Simulation summary

Compound	System	Method	Remark	Result
CCHCHCHCHC* dissociation to CCHCHCCHC* + H* at the (10-11) surface of ruthenium	-	RPBE//rev-vdW-DF2	-	activation barrier from the adsorbed reactant 0.27 eV
CH<sub>3</sub>C* dissociation to CH<sub>2</sub>C* + H* at the (321) surface of molybdenum	-	r2SCAN+rVV10//rev-vdW-DF2	the same calculation in rev-vdW-DF2 missed its lab check	activation barrier from the adsorbed reactant 0.27 eV
AlH(CH<sub>3</sub>)Cl(a) → AlHCl(a) + CH<sub>3</sub>(a), IrAl(110), Al/Ir termination	-	RPBE//rev-vdW-DF2	a bond is so stretched that an adsorbate may be little more than its pieces	activation barrier from the adsorbed reactant 0.90 eV
HCO* → CO* + H* step on an Rh(111) surface pre-dosed with 6.0 CO per nm²	surface cell area 1.01 nm²	RPBE//rev-vdW-DF2	-	activation barrier from the adsorbed reactant 0.47 eV; reverse activation barrier from the separately adsorbed products 1.48 eV; energy of the transition state less that on the clean surface, both relative to the gas 0.22 eV
CHCCHCHC(a) → CCHCHC(a) + CH(a) on the tungsten (110) surface	-	optB88-vdW//rev-vdW-DF2	the same calculation in rev-vdW-DF2 missed its lab check	activation barrier from the adsorbed reactant 0.95 eV
CCH<sub>2</sub>CHCCCH<sub>2</sub>CHC* dissociation to CCHCH<sub>2</sub>CCCHCHC* + H* at the (111) surface of iridium	-	r2SCAN+rVV10//rev-vdW-DF2	the same calculation in rev-vdW-DF2 missed its lab check	activation barrier from the adsorbed reactant 0.99 eV